Computed values

formula  symmetry  system  functional  remark  highest Γ-point phonon frequency [1/cm]
tetragonal GaNi2Co  P4/mmm  -  DFT (PBEsol)  without LO-TO splitting  286
MgLu2Zn  P4/mmm  on the lattice of MgLa2Zn  hybrid DFT (HSE06)  without LO-TO splitting  158